{"compound": "tetragonal Ac₄SiS₃", "space_group": "I4/mmm, No. 139", "method": "r2SCAN+rVV10", "bulk resistivity times mean free path along the axis where the product is largest [×10⁻¹⁶ Ω m²]": 28.6}